When neutral interstitial C in Al2CuZr in P4/mmm (32-atom cell, chemical potentials of the pure elements) is calculated with r²SCAN+SOC (remark: doubtful: it includes the strain energy of another functional's geometry), the E_f is 0.65 eV.

When AuIn6Ni2Pd in Pm is calculated with BEEF-vdW, the spectral reflectance at 589 nm is 62.76 %, the n at 589 nm is 3.312, the Im(ñ) at 589 nm is 4.121, the n at 193 nm is 0.897 and the Im(ñ) at 193 nm is 1.922.

When the (010) surface of Sr2HfBiO6 in P21/c (8.9 Å film) is calculated with r²SCAN (remark: doubtful: a missing or small moment may come from starting with too little spin, or none), the WF is 5.45 eV.

When the (010) face of MnPt2Zn8 in Immm (slab thickness = 10.5 Å) is calculated with HISS (remark: not the ground state; doubtful), the DOS spin polarization near EF is 4.95 %.

We ran r²SCAN on the (010) face of rubidium superoxide in C2/c (slab thickness = 4.5 Å) and found that its calculated band gap is 0.00 eV.

We ran r²SCAN+SOC on a Hf dopant on a La site (site 2 of 2) in CaLa2O6Zr in R3 (1/6 substitution) and found that its net spin magnetic moment per cell is 0.961 μB, its largest on-site spin moment is 0.351 μB and its largest magnitude of the atomic orbital moment μL is 0.002 μB.

We ran SOGGA on Ir4Sn6Zr in I-42m and found that its calculated band gap is 0.00 eV.

When a neutral La vacancy (14-fold site) in Mg5La6Ag in Cmmm (36-atom cell, from the pure elements) is calculated with GGA-PBEsol, the E_f is 1.80 eV.

We ran HSE06+D3(BJ) on Hf4S7Se3Sn in P3m1 and found that its calculated largest eigenvalue gap in the neighborhood of the Fermi level is 1.244 eV and its calculated electronic gap between occupied and empty levels is 1.244 eV.

When Pb4Se3Sn4Te5 in Cm is calculated with evGW0@r²SCAN (remark: doubtful: the k-points may have missed a band edge, or a crossing of bands), the calculated band gap is 0.66 eV.

When MoRh2Ni in Amm2 is calculated with PBEsol+DMFT, the largest persistent d-electron local moment in the paramagnet is 0.153 μB, the largest instantaneous d-electron local moment is 1.800 μB and the quasiparticle mass enhancement is 1.258.

We ran rev-vdW-DF2 on the (101) face of Mo2Ta3W in P4/mmm (slab thickness = 9.1 Å) (remark: doubtful: it includes the strain energy of another functional's geometry) and found that its γ_surf is 3.45 J m⁻².

We ran HISS on a Cd dopant on a W site (6-fold site) in pentatungsten trisilicide in C2/c (1/20 substitution) and found that its electronic DOS in a window of about ±0.4 eV centered on the Fermi energy is 0.394 states/eV per atom.

We ran PET-OMat-S (machine-learned potential) on Cu2Rh2Al7 in C2/m and found that its Debye temperature from elastic constants is 436.0 K.

We ran HSE06 on the (110) face of Ni3Se4Te2 in C2/m (slab thickness = 14.4 Å) and found that its WF is 5.42 eV.

When Br3CsIn in P-1 is calculated with PET-OMAD-S (machine-learned potential), the enthalpy of formation is -1.33 eV per atom.

When Al3In2P5 in R3m is calculated with GGA-PBEsol, the transverse sound velocity vt of the polycrystalline aggregate is 3.369 km s⁻¹ and the Debye temperature from elastic constants is 396.9 K.

We ran GGA-PBEsol on GeIn2Te in I-42d and found that its enthalpy of formation is -0.10 eV per atom.

When Ti2TaNbCo4Al4 in Cm is calculated with r²SCAN, the mean Ta–neighbor distance (12 nearest neighbors) is 2.784 Å and the mean Nb–neighbor distance (12 nearest neighbors) is 2.785 Å.

We ran HSE06 on AgAuIn4 in I422 and found that its V/N is 22.5 Å3/atom.

We ran MACE-MPA-0 (machine-learned potential) on CoTa5 in C2/m and found that its V/N is 16.9 Å3/atom.

We ran HSE06 on a Re dopant on a Si site in lutetium pyrosilicate in C2/m (1/6 substitution) (remark: doubtful: two programs disagree under PBEsol) and found that its energy of substitution is 7.28 eV.

We ran r²SCAN on the (001) face of MoV11 in Immm (slab thickness = 6.3 Å) and found that its mean NN distance is 2.539 Å, its height difference between the highest and lowest nuclei in the film is 4.208 Å and its min. internuclear distance is 2.496 Å.

When the (010) face of AlCu in P21/m (slab thickness = 8.0 Å) is calculated with MS-PBEl, the electronic DOS in a window of about ±0.2 eV centered on the Fermi energy is 0.328 states/eV per atom.